First-principles data

At the GGA-PBEsol level, MgY2GeO6 (R-3) shows an elastic stiffness constant C33 of 240.4 GPa, an elastic stiffness constant C44 of 51.80 GPa, a ν (Hill average) of 0.300, an aggregate compressional wave velocity V_P of 6.274 km/s, a transverse wave speed c_T in a polycrystalline solid of 3.351 km/s and a Θ_D (elastic) of 502.1 K.